First-principles data

DFT-r2SCAN gives Ca₂NiPt₂ (space group Immm) an interband imaginary permittivity ε″ at 3 eV of 8.5 and an interband imaginary permittivity ε″ at 5 eV of 7.4.